r²SCAN+rVV10 predicts that triclinic barium zirconium nitride Ba$_{4}$ZrN$_{4}$ (P$\bar{1}$) has a net spin moment of 0.00 Bohr magnetons per atom.
DFT-r2SCAN gives orthorhombic barium lanthanum oxide Ba$_{2}$LaO$_{3}$ (Immm) an elongation ratio of the Wulff shape of 1.07, an equilibrium morphology flatness of 1.043, an area fraction of the dominant facet family in the Wulff shape of 31 %, a mean specific surface energy of the Wulff polyhedron of 0.48 J m-2, a nanoparticle formation energy (size 5 nm) of -2.789 eV/atom and an equilibrium morphology sphericity of 0.90.
DFT-r2SCAN gives the (11$\bar{2}$0) facet of rhombohedral Ba2 Bi1 O6 Sb1 (R$\bar{3}$) (another cut) (remark: may be polar) a γ$_{surf}$ of 1.34 J m-2.
DFT-HSE06 gives monoclinic Bi6 F8 O5 (P2$_{1}$/c) a calculated min. direct gap of 4.40 eV.
DFT-r2SCAN predicts that monoclinic As1 O4 Tl1 Zn1 (P2$_{1}$) has a calculated electronic band gap of 3.77 eV.
r²SCAN+rVV10 predicts that the (331) facet of cubic lutetium dodecaboride (Fm$\bar{3}$m) has a γ$_{surf}$ of 3.11 J m-2.
r²SCAN with the RPA's correction gives a neutral Pd vacancy in ZrPd2 (I4/mmm) a RPA-corrected palladium vacancy formation energy of 2.26 eV.
DFT-r2SCAN gives the (331) facet of cubic Fe$_{3}$Pd intermetallic (Fm$\bar{3}$m) a γ$_{surf}$ of 2.13 J m-2.